Calculated properties

gaseous SnH3Me, name: trihydrido(methyl)tin
functional: binary-encounter-Bethe (BEB) theory on Hartree-Fock orbitals with an ωB97M-V threshold
remark: not checked against measurements
rate coefficient for ionization by electron impact (Maxwell–Boltzmann distribution, k_BT_e = 2 eV): 2e-16 m³/s
rate coefficient for ionization by electron impact (Maxwell–Boltzmann distribution, k_BT_e = 3 eV): 1.8e-15 m³/s
rate coefficient for ionization by electron impact (Maxwell–Boltzmann distribution, k_BT_e = 5 eV): 1.2e-14 m³/s
rate coefficient for ionization by electron impact (Maxwell–Boltzmann distribution, k_BT_e = 10 eV): 6.3e-14 m³/s